Computed values

Within DFT-PBEsol, a neutral Zn-on-Be antisite (site 2 of 2) in Be2ZnCd3Te6 in P1 (36-atom cell, from the pure elements) is found to have a defect formation energy of -0.2 eV.